Computed values

Cs3Sn2(SO4)2Cl3 in C2/m was studied in r²SCAN, where its modulus of rigidity (G) equals 9.2 GPa, its E equals 24.0 GPa, its Poisson's coefficient ν equals 0.30, its density equals 3.63 g/cm3, its bulk modulus equals 18.8 GPa and its universal anisotropy index A^U equals 0.86.
B4 magnesium selenide was studied in r2SCAN+rVV10, where its me* in the ab plane equals 0.23 mₑ and its electron effective mass along the c axis equals 0.21 mₑ.
CdSb6S8I4 in #2 was studied in r2SCAN+rVV10, where its bulk modulus equals 21 GPa.
Within r2SCAN+SOC, CrPt6Zn in #123 is found to have a MCA constant of -1.11 MJ/m³ and a MAE of -0.82 meV per magnetic atom.
Within r2SCAN+rVV10 shifted to the HSE06 gap, InTeF in #11 is found to have a calculated onset–gap separation (E_onset − E_gap) of 0.24 eV, an energy at which direct absorption first reaches 10 per micrometre of 2.70 eV, a direct absorption coefficient at 589 nm of 2.0 per μm and an ideal solar cell efficiency for a 0.5 μm thick absorber with direct absorption only of 22.0 %.
MgCd2Se2S in #36 was studied in r2SCAN+rVV10, where its VB1–VB2 splitting equals 0.00 eV.
Ti4NbAu3 in P4/mmm was studied in r²SCAN, where its PDOS(EF) of titanium 3d orbitals per eV per atom of Ti equals 1.16, its PDOS(EF) of niobium 4d orbitals per eV per atom of Nb equals 0.86 and its PDOS(EF) of gold 5d orbitals per eV per atom of Au equals 0.12.
Y4GaSi3 in #25 was studied in r²SCAN, where its average Bader volume per Y atom equals 17.1 Å³, its average Bader volume per Ga atom equals 26.6 Å³ and its average Bader volume per Si atom equals 27.7 Å³.